Simulation summary

With r2SCAN, we obtain for Ba2PtBi intermetallic (Fm-3m, No. 225) a largest atomic moment of 0.18 μB, a magnetisation of 0.04 T, a size of the spin polarisation at Fermi level of 51 % and a lead of parallel spins over the best other order of 7 meV per magnetic atom.
With r2SCAN, we obtain for NaTlSe (P4/nmm) a static dielectric constant of 22.
Calculations on AlIBr4 (C2/c, No. 15) with rev-vdW-DF2 yield a density of 4.02 g/cm³ and an energy above competing phases of 34 meV/atom.
Calculations on the bismuth fluoride BiF3 (Pmmn, No. 59) with r2SCAN yield a density of 8.76 g/cm³, an energy above competing phases of 84 meV/atom and a cohesive energy of 3.76 eV/atom. Experiment gives BiF3 (phase not stated) a density of 8.25 g/cm³ (293 K) and a cohesive energy of 3.47 eV per atom (heats of formation).